When Cu<sub>7</sub>Dy<sub>10</sub>Gd<sub>3</sub>Rh<sub>4</sub> (R3m, rhombohedral) is calculated with PBE+U, the volume is 22.9 Å³/atom. We ran PET-OMat-S (machine-learned potential) on ordered In<sub>0.5</sub>Al<sub>0.5</sub>P (P3m1, trigonal) and found that its bulk modulus is 69 GPa.